DFT results

Ca2ZrTeO6 [C2/m] by DFT (PBE) -> formation energy per atom -2.51 eV atom⁻¹
Mg6ZnS7 [R-3m] by r²SCAN+D3(BJ)-ATM (remark: doubtful: it includes the strain energy of another functional's geometry) -> formation energy per atom -1.61 eV atom⁻¹
Au2AgIn [P-6m2] by DFT (PBEsol) -> formation energy per atom -0.03 eV atom⁻¹
TiWN2 [P4/mmm] by SevenNet-l3i5 (machine-learned potential) -> formation energy per atom -0.83 eV atom⁻¹